Simulation summary

- CuGaSTe (R3m): rev-vdW-DF2 (remark: without LO-TO splitting) highest optical phonon frequency at Γ 249 1/cm
- VMoPd8 (P4/m): r2SCAN bulk modulus K 210 GPa